DFT results

CaSnS$_2$ (space group I4$_1$/amd, No. 141) was studied in vdW-DF3-opt2, where its crystallographic density D$_x$ equals 3.91 g/cm³.

Hg$_2$Sn$_3$S$_8$ (space group C2/m, No. 12) was studied in r²SCAN+rVV10, where its crystallographic density D$_x$ equals 5.60 g/cm³, its decomposition energy ΔE$_d$ (compound minus competing phases) equals 29 meV per atom and its atomisation energy per atom equals 3.21 eV atom⁻¹.

Within DFT (PBEsol), LiPt2Hg (space group P4/mmm) is found to have a crystallographic density D$_x$ of 16.18 g/cm³ and a total density of states (TDOS) at E$_F$ of 0.47 per eV per atom.

MgTcB₄ (space group Cmmm) was studied in r2SCAN meta-GGA, where its crystallographic density D$_x$ equals 4.81 g/cm³, its decomposition energy ΔE$_d$ (compound minus competing phases) equals 75 meV per atom, its atomisation energy per atom equals 5.71 eV atom⁻¹ and its total density of states (TDOS) at E$_F$ equals 0.24 per eV per atom.

LiBiS$_2$ (space group C2/m, No. 12) was studied in r²SCAN+rVV10, where its crystallographic density D$_x$ equals 5.45 g/cm³, its decomposition energy ΔE$_d$ (compound minus competing phases) equals 8 meV per atom and its atomisation energy per atom equals 3.44 eV atom⁻¹.

CaLaH$_5$ (space group R3m, No. 160) was studied in r2SCAN meta-GGA, where its crystallographic density D$_x$ equals 3.60 g/cm³, its decomposition energy ΔE$_d$ (compound minus competing phases) equals 24 meV per atom and its atomisation energy per atom equals 3.19 eV atom⁻¹.

Within r2SCAN meta-GGA, Pd$_2$CuHg (space group I4/mmm, No. 139) is found to have a crystallographic density D$_x$ of 12.85 g/cm³, an atomisation energy per atom of 3.30 eV atom⁻¹ and a total density of states (TDOS) at E$_F$ of 0.242 per eV per atom.

Within r²SCAN+D4, Bi$_2$HgS$_4$ (space group Fd$\bar{3}$m, No. 227) is found to have a crystallographic density D$_x$ of 6.59 g/cm³ and a decomposition energy ΔE$_d$ (compound minus competing phases) of 62 meV per atom. As measured, Bi2HgS4 (grumiplucite, C2/m) has a density of 7.02 g/cm³ (calculated from X-ray cell).

Within r²SCAN+rVV10, NaNbS$_2$ (space group P$\bar{6}$m2, No. 187) is found to have a crystallographic density D$_x$ of 4.20 g/cm³, a decomposition energy ΔE$_d$ (compound minus competing phases) of 16 meV per atom and an atomisation energy per atom of 4.95 eV atom⁻¹.

Within r²SCAN+rVV10, B2 ThTe is found to have a crystallographic density D$_x$ of 10.50 g/cm³, a decomposition energy ΔE$_d$ (compound minus competing phases) of -93 meV per atom, an atomisation energy per atom of 5.71 eV atom⁻¹ and a total density of states (TDOS) at E$_F$ of 0.422 per eV per atom. In experiments on ThTe (Pm-3m), the density is 10.63 g/cm³ (CsCl type, X-ray density).

Within r²SCAN+rVV10, alpha-SnO (space group P4/nmm) is found to have a crystallographic density D$_x$ of 6.52 g/cm³, a decomposition energy ΔE$_d$ (compound minus competing phases) of 39 meV per atom, an atomisation energy per atom of 4.58 eV atom⁻¹ and a total density of states (TDOS) at E$_F$ of 0.02 per eV per atom. When SnO (P4/nmm) is measured, the density is 6.446 g/cm³ (tetragonal, 273 K) and the cohesive energy is 4.3 eV per atom (heat of atomization of crystalline solid).

Within r2SCAN meta-GGA, Ca3SbN (space group Pm-3m) is found to have a crystallographic density D$_x$ of 3.74 g/cm³ and an atomisation energy per atom of 4.02 eV atom⁻¹.